Computed values

At the r2SCAN+rVV10 level, Ge32P12Te18S38 glass (at.%) (remark: a learned potential made the glass; this method failed its lab check; its conductivities tend to be low) shows an AF thermal conductivity at 100 K of 0.152 W m⁻¹ K⁻¹, an AF thermal conductivity at 150 K of 0.165 W m⁻¹ K⁻¹, an AF thermal conductivity at 200 K of 0.172 W m⁻¹ K⁻¹, an AF thermal conductivity at 250 K of 0.175 W m⁻¹ K⁻¹, an AF thermal conductivity at 400 K of 0.179 W m⁻¹ K⁻¹ and an AF thermal conductivity at 500 K of 0.180 W m⁻¹ K⁻¹. At the r2SCAN+rVV10 level, As39S61 glass (at.%) (remark: a learned potential made the glass; this method failed its lab check; its conductivities tend to be low) shows an AF thermal conductivity at 600 K of 0.191 W m⁻¹ K⁻¹. According to r2SCAN+rVV10, SiO2–TiO2 glass (77 mol% SiO2, 23 mol% TiO2) (remark: a learned potential made the glass; this method failed its lab check; its conductivities tend to be low) has an AF thermal conductivity at 600 K of 1.04 W m⁻¹ K⁻¹. At the r2SCAN+rVV10 level, C70Si23H7 glass (mass density 2.629 g cm⁻³) (remark: a learned potential made the glass; this method failed its lab check; its conductivities tend to be low) shows an AF thermal conductivity at 600 K of 1.47 W m⁻¹ K⁻¹. According to r2SCAN+rVV10, Te50As40Se10 glass (remark: a learned potential made the glass; this method failed its lab check; its conductivities tend to be low) has an AF thermal conductivity at 600 K of 0.134 W m⁻¹ K⁻¹. According to r2SCAN+rVV10, Hf0.37La0.31Al0.25Zr0.07O1.209N0.341 glass (remark: a learned potential made the glass; this method failed its lab check; its conductivities tend to be low) has an AF thermal conductivity at 600 K of 0.860 W m⁻¹ K⁻¹. According to r2SCAN+rVV10, amorphous Ti73Hf27 oxide (remark: a learned potential made the glass; this method failed its lab check; its conductivities tend to be low) has an AF thermal conductivity at 100 K of 0.434 W m⁻¹ K⁻¹, an AF thermal conductivity at 150 K of 0.643 W m⁻¹ K⁻¹, an AF thermal conductivity at 200 K of 0.803 W m⁻¹ K⁻¹, an AF thermal conductivity at 250 K of 0.920 W m⁻¹ K⁻¹, an AF thermal conductivity at 400 K of 1.12 W m⁻¹ K⁻¹ and an AF thermal conductivity at 500 K of 1.18 W m⁻¹ K⁻¹. According to r2SCAN+rVV10, Hf0.9Al0.1O1.567N0.255 glass (remark: a learned potential made the glass; this method failed its lab check; its conductivities tend to be low) has an AF thermal conductivity at 600 K of 0.959 W m⁻¹ K⁻¹.